First-principles data

hexagonal ScI3 (scandium iodide) (P63/m, hexagonal), starting from the P63 structure | HSE06+D3 | calculated smallest direct gap 2.747 eV | energy relative to the P63/m structure 0.00 meV/atom
tetragonal Ba4SbTe2Cl (I4/mmm, tetragonal) | hybrid DFT (HSE06) | formation energy -1.92 eV/atom
CO2 (Pa-3), at 1.5 GPa | HSE06+D3 | calculated band gap 8.73 eV
tetragonal Ba2Ag2ZnO2S2 (I4/mmm, tetragonal) | DFT (r2SCAN) | volume 19.0 Å³/atom
tetragonal KHgPS4 (I-4, tetragonal) | AM05 | volume 30.4 Å³/atom
trigonal ScInPbCl6 (P312, trigonal) | OFR2 | volume 30.1 Å³/atom
orthorhombic MoO3 (molybdenum trioxide) (Cmcm, orthorhombic), -0.8% biaxial strain parallel to (100) | hybrid DFT (HSE06) | calculated band gap 1.12 eV [experiment: unstrained MoO3 (Pnma): band gap = 2.9 eV (crystalline)]
monoclinic MgZn3Cd2S2Se4 (Cm, monoclinic) | DFT (r2SCAN) | formation energy -0.94 eV/atom
rutile tin dioxide, [110] axis strained uniaxially by +1.6% | DFT (PBEsol) | energy relative to the unstrained cell 2.962 meV/atom | uniaxial stress, positive in tension 5.101 GPa
hexagonal Sc3Pd2Sn4 (P-6, hexagonal) | HISS+SOC | calculated band gap 0.00 eV
orthorhombic ordered Sn0.125Ge0.25Si0.625 (Pmm2, orthorhombic) | DFT (r2SCAN) | volume 22.4 Å³/atom
orthorhombic CaHfSe3 (Amm2, orthorhombic) | TASK | onset of strong absorption (10 per μm) 2.304 eV | reflectance at 589 nm 27.44 % | refractive index at 589 nm 3.174 | extinction coefficient at 589 nm 0.274 | refractive index at 193 nm 1.769 | extinction coefficient at 193 nm 1.127